Simulation summary

| compound | space group | case | theory | result | lab value |
|---|---|---|---|---|---|
| Cu4PdCa | F-43m, no. 216 | - | DFT-PBEsol | electronic density of states near the Fermi level (within about 0.2 eV) 0.259 states/eV per atom; polycrystalline shear modulus in the Voigt-Reuss-Hill approximation 49.53 GPa; aggregate Young's modulus Y (VRH) 130.4 GPa; single-crystal elastic constant C11 176.2 GPa; single-crystal elastic constant C12 89.33 GPa; single-crystal elastic constant C44 54.04 GPa | - |
| CoNiS2 | R-3m, no. 166 | - | DFT-r2SCAN | electronic density of states near the Fermi level (within about 0.2 eV) 0.621 states/eV per atom; average v_F 2.264 10⁵ m/s; DOS spin polarization near E_F -63.57 %; largest on-site spin moment 0.788 μB | - |
| Al3GaN2Sb2 | P3m1, no. 156 | - | r²SCAN+D3(BJ) | electronic density of states near the Fermi level (within about 0.2 eV) 0.209 states/eV per atom | - |
| HgNi2Sc3 | P4/mmm, no. 123 | on the lattice of Sc3Ni2Zn | DFT (LDA) | electronic density of states near the Fermi level (within about 0.2 eV) 0.742 states/eV per atom | - |
| Al2InRe | I4/mmm, no. 139 | - | DFT-PBEsol | electronic density of states near the Fermi level (within about 0.2 eV) 0.467 states/eV per atom; average v_F 3.725 10⁵ m/s; polycrystalline shear modulus in the Voigt-Reuss-Hill approximation 58.11 GPa; aggregate Young's modulus Y (VRH) 154.2 GPa; single-crystal elastic constant C11 201.5 GPa; single-crystal elastic constant C12 159.6 GPa | - |
| SnAg5 | C2, no. 5 | - | DFT-HSE06 | electronic density of states near the Fermi level (within about 0.2 eV) 0.236 states/eV per atom | - |
| TaCu5Al4 | P4/mmm | on the lattice of TaRu5Al4 | HSEsol | electronic density of states near the Fermi level (within about 0.2 eV) 0.207 states/eV per atom | - |
| Ga2AgMg6 | P-62m, no. 189 | - | DFT-r2SCAN | electronic density of states near the Fermi level (within about 0.2 eV) 0.327 states/eV per atom | - |
| Ag2Cd2Ca | I4/mmm, no. 139 | - | MS2 | electronic density of states near the Fermi level (within about 0.2 eV) 0.445 states/eV per atom | - |
| HfZnAl2 | P4/mmm | - | DFT-PBEsol | electronic density of states near the Fermi level (within about 0.2 eV) 0.255 states/eV per atom; average v_F 8.179 10⁵ m/s; ħω_p (directional average) 5.780 eV; intraband plasma energy for polarisation parallel to the basal plane 5.642 eV; Drude plasma frequency for light polarized along c 6.046 eV; ⟨ρλ⟩ (orientational average) 14.11 10⁻¹⁶ Ω m² | - |
| Ni2Te | P6_3/mmc, no. 194 | - | SOGGA | electronic density of states near the Fermi level (within about 0.2 eV) 0.822 states/eV per atom | - |
| Ni3Fe | I4/mmm, no. 139 | - | DFT-HSE06 | electronic density of states near the Fermi level (within about 0.2 eV) 0.301 states/eV per atom; DOS spin polarization near E_F -30.91 %; largest on-site spin moment 3.457 μB | Fe0.25Ni0.75 (Pm-3m): ordered moment 3.1 μB (single crystal, for Fe, 300 K, atomically ordered, neutron scattering) |